Within r2SCAN+rVV10, a Pt interstitial in galena (lead sulphide) is found to have a minimum Pt–S interatomic distance in charge state 0 of 2.31 Å.